hexagonal ZrN (zirconium nitride) (P63/mmc, #194) / LDA+SOC / density of states within about 0.2 eV of the Fermi level: 0.263 states/eV per atom
In3Cu5O4 (Cm), at 5 GPa / r2SCAN meta-GGA / longest distance from Cu to its first shell of neighbours: 1.870 Å / change in volume: -5.784 %
rhombohedral ordered Sc0.5In0.5N (R-3m, #166) / PET-OMat-S (machine-learned potential) / volume: 12.3 Å³ per atom
monoclinic ordered Hg0.375Zn0.625Se (Pm, #6) / DFT (PBE) / shortest distance from Se to its first shell of neighbours: 2.469 Å / longest distance from Se to its first shell of neighbours: 2.693 Å
tetragonal CrN (chromium nitride) (I4/mmm, #139), +2.4% shear deformation between [100] and [001] / DFT (PBEsol) / net magnetic moment: 0.00 μB per atom
cubic thorium dioxide, +5.4% shear deformation between [001] and [110] / r2SCAN meta-GGA / lowest optical phonon at the zone centre (negative if imaginary): 252.2 cm⁻¹
B1 hafnium carbide, +1.12% shear deformation between [001] and [110] / DFT-LDA / density of states within about 0.2 eV of the Fermi level: 0.144 states/eV per atom / energy relative to the unstrained cell: 0.812 meV/atom / shear stress: 1.986 GPa
monoclinic ordered Ga0.5Al0.5As (Cm, #8), ordered Cm structure / PET-MAD-S 1.6 (machine-learned potential) / energy relative to the Pmn21 order: -0.177 meV/atom
Mg4GeSiO8 (P3m1), +1.6% uniaxial strain along [0001] / PBEsol+D3 / calculated band gap: 3.78 eV
Y3Fe5GeO14 (P3) / PBE+U / volume: 12.6 Å³ per atom
monoclinic B6N5P (Cm, #8) / DFT (PBEsol) / transverse speed of sound in a polycrystal: 9.327 km/s / elastic Debye temperature: 1611 K
rutile germanium dioxide, under an applied pressure of 15 GPa / DFT (PBEsol) / lattice constant a: 4.324 Å / lattice constant c: 2.857 Å / density: 6.506 g/cm³ / mean distance to the nearest neighbour: 1.862 Å / shortest distance from Ge to its first shell of neighbours: 1.862 Å / longest distance from Ge to its first shell of neighbours: 1.863 Å [experimental value: GeO2 (rutile, P42/mnm) at ambient pressure: a = 4.395, c = 2.859 Å; GeO2 (α, tetragonal, P42/mnm) at ambient pressure: density = 6.239 g/cm³ (293 K)]